First-principles data

HSE06 ΔSCF on r2SCAN+rVV10 geometries run on AlN(0001) with 75% OH and 25% H₂O on the top-layer Al sites, Cl atom (no bond to the surface; accepting 3 H bonds from O) of reacted HCl (split into Cl (with no bond to the surface) and H (on O)), θ = 1.00 nm⁻² (remark: its lab check passed, but had no case like this; the slab has an unscreened polarization field; the surface is metastable, as it has a lower form; the slab's own field lowers the top's lines by roughly 0.55 eV against the substrate's; other products may be lower) finished: Cl 2p3/2 core ionization energy (relative to the vacuum level of the surface with no adsorbate, calibrated using one experimental peak) = 202.56 eV
ωB97M-V//r2SCAN+rVV10 run on hydroxylated monoclinic ZrO2(-111), with 2.3 terminal OH, 2.3 bridging OH and 2.3 H2O per nm², reaction O-H* + SiH3(NiPr2) → O-SiH3* + HNiPr2 (first ligand exchange), 1.33 nm² cell (remark: r2SCAN+rVV10 missed its lab check on barriers; other bonds change too; the path ends above the lowest product, and the step's own rise may be far lower) finished: overall activation energy, largest rise from any state to a later one, with desorption included = 0.99 eV
r²SCAN run on amorphous In-Ga oxide (In:Ga = 1:5), O atom (bonded to 2 In and 2 Ga; 3.92 Å from the defect) at interstitial H (charge -1; as H on metal; nearest metals Ga at 1.6 Å, Ga at 1.9 Å, Ga at 2.6 Å, Ga at 2.9 Å and Ga at 3.0 Å) (remark: such values missed their lab check; a learned potential made the glass; usually not the lowest form at this charge; the sign means little, as η is near 1) finished: C_Q(¹⁷O) = -2.65 MHz, EFG tensor asymmetry = 1
r2SCAN+rVV10//rev-vdW-DF2 run on CH₂OH adsorbed on the Mo(321) surface at an ethylbenzene precoverage of 1.2 nm⁻², 1.67 nm² cell, PhEt: ethylbenzene (remark: the same calculation in rev-vdW-DF2 missed its lab check on clean surfaces) finished: formation energy w.r.t. CH₄(g) + H₂O(g) + H₂(g) = 0.34 eV